First-principles data

compound  space group  method  calculated energy band gap [eV]
RbGdO₂  R3̄m  DFT-HSE06  4.60